{"formula": "MnCoB₂", "sg": "Pmc2₁", "xc": "SevenNet-0 (machine-learned potential)", "average volume per atom [Å^3/atom]": 8.0}
{"formula": "ordered AuAl₁.₂₅Ga₀.₇₅", "sg": "P4̄3m", "xc": "r2SCAN meta-GGA", "mass density [g/cm3]": 8.605, "nearest-neighbor distance averaged over all atoms [Å]": 2.598, "a [Å]": 6.022, "average distance from Al to its 4 nearest neighbors [Å]": 2.602, "average distance from Ga to its 4 nearest neighbors [Å]": 2.617}
{"formula": "MgCoO₂", "sg": "Pmn2₁", "case": "(100) surface, film 6.6 angstroms in thickness", "xc": "PET-OMat-S (machine-learned potential)", "remark": "not the ground state", "surface energy per unit area [J/m^2]": 1.12}
{"formula": "8H-silicon carbide", "case": "Ga replacing Si (site 3 of 4), Ga doping level: 3.12%", "xc": "r2SCAN meta-GGA", "a [Å]": 3.082, "c-axis lattice parameter [Å]": 20.21, "mean dopant-site bond length (CN = 4) [Å]": 1.995, "relative variation of the volume per atom [%]": 0.608}
{"formula": "CaCuPt₄", "sg": "Cmmm", "xc": "r2SCAN meta-GGA", "average distance from Pt to its 6 nearest neighbors [Å]": 2.655}
{"formula": "Bi₂InSbTe₆", "case": "2D sheet", "xc": "DFT (PBEsol)", "remark": "doubtful", "electron affinity χ [eV]": 4.95}
{"formula": "ordered MoS₁.₅Te₀.₅", "sg": "Cm", "case": "2D sheet, 2-layer", "xc": "rev-vdW-DF2", "average electron effective mass [mₑ]": 0.59}
{"formula": "Y₃LuAl₂O₉", "sg": "P31m", "xc": "DFT (PBEsol)", "remark": "doubtful: the cell and its end members may not have kept one structure", "mixing energy relative to YLuO₃ and YAlO₃ in the P3m1 structure [meV/atom]": -66.10}
{"formula": "C15 SrIr₂", "case": "Cu replacing Ir, site fraction 1/16", "xc": "DFT (PBE)", "ΔE_sub [eV]": -0.09}
{"formula": "HfNiSi", "sg": "F-43m", "case": "(110) surface, 8.1 Å film", "xc": "DFT (PBE)", "remark": "doubtful: the gap is so narrow that the bands may be crossed or inverted", "calculated smallest valence-to-conduction band gap at the same k-point [eV]": 0.339}
{"formula": "ordered Sn₀.₇₅Si₀.₂₅O₂", "sg": "C2", "xc": "mBJ", "average electron effective mass [mₑ]": 0.39}
{"formula": "Pt2SnSi", "sg": "Pmn21", "case": "(100) surface, 7.2 Å film", "xc": "DFT-LDA", "electron work function [eV]": 4.88}
{"formula": "ordered BiSbSe₁.₅Te₁.₅", "sg": "C2/m", "case": "2D sheet, 1L nanosheet", "xc": "PBE+D4", "calculated smallest valence-to-conduction band gap at the same k-point [eV]": 0.992}
{"formula": "WSnSe₄", "sg": "Imma", "xc": "DFT-LDA", "average DOS within approximately ±0.4 eV of the Fermi level [states/eV per atom]": 0.451}
{"formula": "ordered Ga₀.₅Al₀.₅P₀.₇₅As₀.₂₅", "sg": "Amm2", "case": "Cd replacing Al (next to 4 P), Cd doping level: 25%", "xc": "DFT (PBE)", "a [Å]": 3.966, "unit cell dimension b [Å]": 7.936, "c-axis lattice parameter [Å]": 11.23, "mean dopant-site bond length (CN = 4) [Å]": 2.521, "relative variation of the volume per atom [%]": 2.690}
{"formula": "corundum-type lutetium(III) sulfide", "case": "(0001) surface, film 9.0 angstroms in thickness", "xc": "DFT-LDA", "remark": "doubtful: it includes the strain energy of another functional's geometry", "surface energy per unit area [J/m^2]": 0.30}